[revPBE] CrFeBr6 (chromium iron bromide), 2D slab, in-plane strain: -1.6%, biaxial (remark: not the ground state): electron affinity = 5.9 eV
[DFT-PBE] tetragonal PtAl intermetallic (P4/mmm), constrained to the PtFe lattice: DOS within ~0.4 eV of EF = 0.278 states/eV per atom
[DFT-PBE] orthorhombic yttrium oxide (Y2O3) (Pccn) (remark: doubtful: it includes the strain energy of another functional's geometry): formation energy per atom = -3.4 eV atom⁻¹ [expt.: Y2O3 (C): formation enthalpy -1905.3 kJ/mol (298 K)]
[r2SCAN0] orthorhombic BiSbSe3 (Pnma): calculated electronic band gap = 1.9 eV
[rev-vdW-DF2] trigonal HfMo2Se6 (hafnium molybdenum selenide) (P-3m1): cell volume per atom = 21 Å^3/atom
[DFT (r2SCAN)] monoclinic GeSi2N4 (Cc): calculated electronic band gap = 3.7 eV
[DFT (LDA)] γ-Ge3N4 (Fd-3m): mass density = 6.639 g/cm3, mean nearest-neighbour (NN) spacing = 1.914 Å, a = 8.184 Å, average distance from the Ge site to its first coordination shell = 1.958 Å [expt.: density 6.57 g/cm³ (γ, spinel), a = 8.213 Å (γ, spinel)]
[DFT-PBE] cubic strontium hydride (SrH2) (Fm-3m): mass density = 2.943 g/cm3, mean nearest-neighbour (NN) spacing = 2.542 Å, a = 5.870 Å, ⟨d⟩ from the H site to its 4 NNs = 2.542 Å [expt.: SrH2 (distorted PbCl2 type, Pnma): density 3.27 g/cm³]
[PET-OMat-S (machine-learned potential)] trigonal MnCo2 intermetallic (P-3m1), +1% uniaxial deformation along [1-100]: cell volume per atom = 10 Å^3/atom
[DFT-PBEsol] cubic ordered In0.75Ga0.25P (P-43m), constrained to the In3GaAs4 lattice: bulk modulus B = 40 GPa
[PET-MAD-S 1.6+D3(BJ) (machine-learned potential)] monoclinic Sc5InN6 (scandium indium nitride) (C2/m): formation energy per atom = -1.9 eV atom⁻¹
[DFT (r2SCAN)] monoclinic B6P5As (Cm): mass density = 3.408 g/cm3, mean nearest-neighbour (NN) spacing = 1.965 Å, a = 14.10 Å, lattice constant b = 3.234 Å, unit-cell edge length c = 6.469 Å, β angle of the conventional unit cell = 103.3 deg
[MACE-MPA-0 (machine-learned potential)] HgZnSTe (P-4m2): Hill shear modulus = 12.85 GPa, polycrystalline Young's modulus (Hill) = 35.11 GPa, elastic modulus C11 = 68.01 GPa, elastic modulus C12 = 21.43 GPa, elastic modulus C13 = 37.75 GPa, elastic modulus C33 = 67.77 GPa
[DFT-PBEsol] orthorhombic V3RuCo2Si3 (vanadium ruthenium cobalt silicide) (Imm2), under biaxial strain of -1.2% in the (001) plane: maximum distance from Ru to its first-shell neighbors = 2.493 Å, relative change in the (001) interplanar spacing = 1.270 %
[PBE+D3(BJ)] monoclinic ordered GaSbSe0.5Te2.5 (Cm): formation energy per atom = -0.2 eV atom⁻¹
[DFT-PBE] GeCSi2O8 (P3), at 5 GPa: calculated electronic band gap = 4.3 eV